Calculated properties

Compound & Symmetry & System & Method & Remark & Result \\
\hline
ZrIr2Si & Cmcm & (001) surface, 6.9 Å film & DFT-HSE06 & - & work function 4.6 eV \\
RhNaK$_2$H$_6$ & P-3m1, no. 164 & Ca$_{\mathrm{K}}$ center, 1 in every 12 substituted & DFT-r2SCAN & doubtful & net spin moment of the cell 0.333 μB; largest spin moment on one atom 0.028 μB \\